First-principles data

With r2SCAN+rVV10 shifted to the HSE06 gap, we obtain for sodium holmium erbium telluride (Na₃HoEr₂Te₆) in #12 a n(589 nm, E ⊥ ab) of 2.71, a na(589 nm) of 3.01 and a nb(589 nm) of 3.01.

Calculations on barium tungsten fluoride (BaWF₇) in #14 with r2SCAN+U shifted to the HSE06 gap yield an index of refraction along c at a wavelength of 589 nm of 1.62, a na(589 nm) of 1.64 and a nb(589 nm) of 1.65.

With r2SCAN shifted to the HSE06 gap, we obtain for cesium neodymium dysprosium oxide (Cs₃Nd₂DyO₆) in #12 a n(589 nm, E ⊥ ab) of 1.91, a na(589 nm) of 1.98 and a nb(589 nm) of 1.98.

Calculations on Be(BH4)2 in C2/c with r2SCAN+rVV10 shifted to the HSE06 gap yield an index of refraction at 589 nm approximately perpendicular to the bc-plane of 1.60, a nb(589 nm) of 1.66 and a 589 nm refractive index for polarization 3° off the c-axis of 1.70.

With r2SCAN shifted to the HSE06 gap with spin–orbit coupling, we obtain for PbHfCl6 in P-31c a refractive index perpendicular to the c axis at 589 nm of 2.01 and an index of refraction along c at a wavelength of 589 nm of 1.90.

Calculations on Al₂CS in #122 with r2SCAN shifted to the HSE06 gap yield a refractive index perpendicular to the c axis at 589 nm of 2.54 and an index of refraction along c at a wavelength of 589 nm of 2.47.

Calculations on calcium bismuth iridium oxide (Ca₂BiIrO₈) in #65 with r2SCAN shifted to the HSE06 gap yield a na(589 nm) of 3.42, a nb(589 nm) of 3.03 and an index of refraction along c at a wavelength of 589 nm of 4.34.

With r2SCAN shifted to the HSE06 gap, we obtain for lithium terbium oxide (LiTbO₂) in #62 a na(589 nm) of 1.87, a nb(589 nm) of 1.91 and an index of refraction along c at a wavelength of 589 nm of 1.84.

With r2SCAN+rVV10 shifted to the HSE06 gap, we obtain for copper tin chloride (Cu₂Sn₂Cl₇) in #12 an index of refraction at 589 nm along a principal axis tilted 19° from a of 0.13, a 589 nm refractive index for polarization 28° off the c-axis of 1.86 and a nb(589 nm) of 1.94.

With r2SCAN shifted to the HSE06 gap, we obtain for CdInO(AsO4) in C2/c an index of refraction at 589 nm along a principal axis tilted 12° from a of 1.86, a 589 nm refractive index for polarization 12° off the c-axis of 1.90 and a nb(589 nm) of 1.94.

Calculations on barium iridium phosphide (BaIr₂P₂) in #154 with r2SCAN shifted to the HSE06 gap yield a refractive index perpendicular to the c axis at 589 nm of 4.44 and an index of refraction along c at a wavelength of 589 nm of 3.05.

Calculations on MoCs₂Br₄Cl₂ in #12 with r2SCAN+U+rVV10 shifted to the HSE06 gap yield a n(589 nm) nearly ⊥ ab of 1.58, an index of refraction at 23° to the b-axis for a wavelength of 589 nm of 2.19 and an index of refraction at 589 nm along a principal axis tilted 23° from a of 2.24.